Simulation summary

1. baddeleyite-type hafnium(IV) oxide, hydrogen interstitial next to a nitrogen interstitial, total magnetization (μB): 1 for q = -1, 0 for q = -2, metastable minimum for q = -2: DD-r2SCAN (remark: one charge is never the lowest (negative U); the same atoms are lower as another defect; such barriers missed their lab check, and real ones can be far lower) classical capture barrier from the configuration-coordinate curves (electron capture at charge -1) 0.31 eV, Marcus capture barrier (electron capture at charge -1) 0.35 eV